{"formula": "amorphous ternary oxide containing indium and zinc in a mole ratio of 5 to 1", "case": "O atom (of a hydroxyl; neighbours Zn at 2.17 Å (which has 4 O), In at 2.20 Å (5 O), In at 2.34 Å (3 O); H at 1.009 Å; 1.01 Å from the defect) at interstitial H (charge -1; as a hydroxyl; nearest metals Zn at 2.2 Å, In at 2.4 Å, In at 2.5 Å, In at 2.7 Å and In at 3.1 Å)", "xc": "r2SCAN ΔSCF", "remark": "a learned potential made the glass; the structure isn't a minimum in HSE06; it may ionize in a larger cell; metals trap two of the electrons, and in HSE06 such forms are almost never as stable as charge +1; includes a lasting rearrangement of the glass; without the cell's charged background, about 0.2 eV higher per unit of positive charge", "core-electron binding energy shift ΔCEBE of O 1s from the O mean in the defect-free film [eV]": 1.23}
{"formula": "amorphous mixed oxide of indium, gallium and zinc in the atomic proportions 1:1:2", "case": "O atom (neighbours Zn at 1.92 Å (which has 4 O), Zn at 1.96 Å (3 O), Zn at 1.98 Å (3 O), In at 2.20 Å (5 O); 2.82 Å from the defect) at an O vacancy holding two H (charge 0; as two H on metals; the missing O was bonded to 1 Ga and 2 Zn; nearest metals Ga at 1.9 Å, Zn at 1.9 Å, Zn at 2.1 Å, Zn at 3.1 Å and Ga at 3.3 Å)", "xc": "r2SCAN ΔSCF", "remark": "not checked against measurements; a learned potential made the glass", "core-electron binding energy shift ΔCEBE of O 1s from the O mean in the defect-free film [eV]": 0.16}